First-principles data

CaCd2ZnO4 in Pm / GGA-PBE / mean bond length between the Ca site and its 4 nearest neighbours: 2.229 angstrom